Simulation summary

According to r2SCAN, a Ga atom (with a share of the trapped electrons; neighbours O at 1.86, 1.88 and 2.18 Å; nearest metal Zn at 2.44 Å; 1.67 Å from the defect) at an O vacancy holding one H (charge -1; as H on metal; the missing O was bonded to 1 In, 1 Ga and 2 Zn; nearest metals Ga at 1.7 Å, Zn at 1.9 Å, In at 2.4 Å, Zn at 2.5 Å and Ga at 3.5 Å) in amorphous InGaZnO4 (cooled at 3 K/ps) (remark: not checked against measurements; a learned potential made the glass; it may ionize in a larger cell; metals trap two of the electrons, and in HSE06 such forms are almost never as stable as charge +1; without the cell's charged background, about 0.2 eV higher per unit of positive charge; with the core hole its sign may differ) has an initial-state Ga 1s core-level binding energy shift relative to the Ga average in the defect-free film of -0.41 eV and a change in the atom's initial-state Ga 1s binding energy on introducing the defect of -0.29 eV.